Calculated properties

Task: estimate the DFT-HSE06 result for the vacancy–lithium complex (V_Mg–Li_Mg) in rock-salt magnesium oxide (charge -1, spin 1, about C2v symmetry, nucleus: O with 6 Mg at 2.08 to 2.14 Å, 2.93 Å from the atom with the most spin, mean of 4 alike).
Answer: ¹⁷O HFC principal value A_ii (lowest in magnitude) 1.10 MHz, ¹⁷O HFC principal value A_ii (second largest in magnitude) 1.13 MHz, ¹⁷O A-tensor eigenvalue of largest magnitude -5.09 MHz and core-polarization contribution to the ¹⁷O isotropic hyperfine coupling constant 1.60 MHz